Calculated properties

1. CrSnO2 [P63/mmc], +1.5% biaxial strain in the (11-20) plane: PBEsol+DMFT largest screened d-shell local moment in the paramagnetic phase 2.944 μB, largest equal-time local magnetic moment of any d shell 3.081 μB
2. cubic HfFe5 [F-43m]: PBEsol+DMFT largest screened d-shell local moment in the paramagnetic phase 2.500 μB, largest equal-time local magnetic moment of any d shell 2.752 μB
3. SrCdCu4O6 [Pmm2], +2.4% biaxial strain in the (001) plane: PBEsol+DMFT largest screened d-shell local moment in the paramagnetic phase 0.824 μB, largest equal-time local magnetic moment of any d shell 0.933 μB
4. rhombohedral MgNi [R-3m]: PBEsol+DMFT largest screened d-shell local moment in the paramagnetic phase 0.121 μB, largest equal-time local magnetic moment of any d shell 0.920 μB, effective mass enhancement 1.407
5. trigonal MgYNi2Bi2 [P-3m1]: PBEsol+DMFT largest screened d-shell local moment in the paramagnetic phase 0.070 μB, largest equal-time local magnetic moment of any d shell 0.892 μB, effective mass enhancement 1.212
6. Nb5In [P-62m], on the lattice of Zr5In: PBEsol+DMFT largest screened d-shell local moment in the paramagnetic phase 0.211 μB, largest equal-time local magnetic moment of any d shell 1.803 μB, effective mass enhancement 1.174
7. cubic LaNiBi [F-43m]: PBEsol+DMFT largest screened d-shell local moment in the paramagnetic phase 0.012 μB, largest equal-time local magnetic moment of any d shell 0.955 μB
8. tetragonal Pb2CrO4 [I4/mmm]: PBEsol+DMFT largest screened d-shell local moment in the paramagnetic phase 1.826 μB, largest equal-time local magnetic moment of any d shell 2.344 μB, effective mass enhancement 3.505